Within r²SCAN, NaLi2AsO4 in Pmn21, #31 is found to have a separation between the STH level and the top of the valence band of 2.40 eV and a self-trapping energy EST of a hole of 0.956 eV.